Simulation summary

WC gives Co2HfV in No. 123 an electronic density of states near the Fermi level (within about 0.4 eV) of 1.027 states/eV per atom, a spin polarisation near the Fermi level of 58.26 % and a highest spin moment of any atom of 1.069 Bohr magnetons.